DFT results

Calculations on In on Si's site near the interface of amorphous SiO2 on amorphous InGaZnO4 (5.8 Å into the amorphous SiO2 from interface 2, at a site bonded to 4 O) with DFT-HSE06 (remark: one site in one model; a metastable level; this method missed its lab check; includes rebonding) yield a Franck–Condon (vertical) transition level from charge 0 to -1, above E$_v$ of a-InGaZnO$_4$ of 2.98 eV, a lattice relaxation energy following the vertical 0 → -1 transition of 2.04 eV and a ΔQ (0/-1) of 11.0 amu^½ Å.